Simulation summary

formula  space group  theory  formation enthalpy [eV per atom]  lab value
BaCdSbCl  P4/nmm  DFT-r2SCAN  -1.5  -
Bi$_3$Sn$_2$Sc  Pbam  r2SCAN+rVV10  -0.2  -
PrZrCl7  P-1  r2SCAN+rVV10  -2.4  -
CuO  P4$_2$/mmc  DFT-r2SCAN  -0.8  CuO (monoclinic, C2/c): formation enthalpy -157.3 kJ/mol
GaReI6  P-1  r2SCAN+rVV10  -0.3  -
RuSnPd$_2$Te$_6$  P2/m  r2SCAN+rVV10  -0.3  -
Ba3MgTe4  P21/m  DFT-r2SCAN  -1.8  -
NiAl$_3$O$_8$H$_4$  P-1  r2SCAN+U  -2.2  -
ZrIn$_2$BaSe$_6$  Pnma  DFT-r2SCAN  -1.3  -
Zn$_2$PdNb  C2/m  DFT-r2SCAN  -0.3  -
V$_2$La$_2$Ge$_3$  Cmcm  DFT-r2SCAN  -0.6  -
MoMn$_2$O$_4$  Fd-3m  r2SCAN+U  -1.9  -